{"compound": "cubic Rh", "space_group": "Fm-3m, cubic", "system": "random distribution of Zn on the Rh sublattice, N_defects/N_sites = 12.0/100, static ions, directional average", "method": "r2SCAN + Kubo-Greenwood on PBEsol geometries", "residual resistivity [μΩ cm]": 37.4, "residual resistivity per defect concentration [μΩ cm per % of sites]": 3.1}